Compound	Symmetry	Functional	Conduction-band effective mass [m_0]
AgCuCr2O4	P-6m2	r²SCAN+U	3.00
Li8Bi2Po	Immm	r²SCAN	0.38
ErNd2Se6Tl3	#12	r²SCAN+rVV10	0.83
In2S2Se2Sr	#66	r²SCAN+rVV10	0.28
CrCsO7V2	#13	r²SCAN+U	7.60
Ca2MnNiO6	#149	r²SCAN+U	3.60
Cl8CrLi5	#65	r²SCAN+U	4.70
AlCrCl6	C2	r²SCAN+U+rVV10	7.60
Ni2O6TeTl2	#12	r²SCAN+U	0.64
Na3Cr2NpSe6	C2/m	r²SCAN	1.60
CsF6K2Sb	#146	r²SCAN	1.20
Mo2Te3Se	P3m1	r²SCAN+rVV10	0.85
LiO5PbPu	#15	r²SCAN	3.90
AgAu2F8K	#82	r²SCAN	4.20
C13H11N3O2	#2	r²SCAN+rVV10	3.20
FGaO	#14	r²SCAN	0.36
Br4CsRb3	#65	r²SCAN+rVV10	0.39
C10H13N3O	#2	r²SCAN+rVV10	3.10
C7H6ClN5	#14	r²SCAN+rVV10	4.30
Sr4O(SeO3)Se2	Pm	r²SCAN	0.57
F8O5Y6	#1	r²SCAN	0.93
LaO6SrTi2	#7	r²SCAN+U	1.10
F11Hf2LiV	#12	r²SCAN+U	7.20
CaO8SrTc2	#82	r²SCAN	3.20
C20H13ClO2S	#2	r²SCAN+rVV10	6.00
K3Zn2HF6	I4/mmm	r²SCAN	0.60
Ba2Bi2Ca2S	#139	HSE06 with spin–orbit coupling	0.21
Bi2CeCs3S6	#12	r²SCAN+rVV10	0.88
B12H12Th	#9	r²SCAN	4.50
CsCdGaF6	Imma	r²SCAN	0.53
Cs4S5Sb2	#8	r²SCAN+rVV10	1.90
CoF6Ti	#12	r²SCAN+U	14.00